Simulation summary

Compound & Case & Method & Remark & ²⁷Al C$_Q$ [MHz] & Voronoi spin population of the atom [electrons] \\
\hline
wurtzite AlN & Zn-vacancy pair (Zn$_{Al}$–v$_{Al}$), charge 0, spin 1, about Cs symmetry, nucleus: Al with 4 N at 1.84 to 1.89 Å, 1.89 Å from the atom with the most spin, mean of 2 alike & PBEsol on HSE06 geometries & the ground state is unsure; may be spin-contaminated & 4.28 & 0.002 \\